Simulation summary

Task: estimate the HSE06 result for Co₄GeSc₅ (P4/mmm).
Answer: mean atomic volume 17.0 A^3/atom

Q: What does HSE06@PBE give for cubic F₃KZn (ε_biax = +1.2% in the (110) plane)?
A: The theoretical smallest direct gap is 7.674 eV.

Task: estimate the PET-OMat-S+D3(BJ) (machine-learned potential) result for C18H10F3NO6S4 (P-1) (at 1 GPa).
Answer: softest optical mode frequency at q = 0 (negative if unstable) 28.79 cm⁻¹

Q: What does WC give for a 2D sheet of Bi₅P (remark: doubtful: it includes the strain energy of another functional's geometry)?
A: The E_f is 0.24 eV/atom.

Task: estimate the PBEsol result for Co₈Fe₄GaIn₃ (Pm-3m).
Answer: lattice parameter a 5.816 Å, ρ_calc 9.359 g/cm³ and avg. NN distance r_NN 2.478 Å

Q: What does TASK give for Se (C222₁) ([010] axis strained by -3%, remaining dimensions unchanged)?
A: The theoretical E_gap is 1.25 eV.
Experiment gives unstrained Se (grey selenium) a band gap of 1.8 eV (300 K).

Q: What does PBEsol+DMFT give for CrHf₈ (I4/mmm)?
A: The maximum dynamically screened moment of a d shell in the paramagnetic state is 0.815 μ_B, the largest unscreened (instantaneous) d-shell local moment is 2.096 μ_B and the mass enhancement m*/m is 1.157.

Task: estimate the vdW-DF-cx result for BaIPb (R-3m).
Answer: C44 10.16 GPa and isotropic Poisson ratio (VRH) 0.312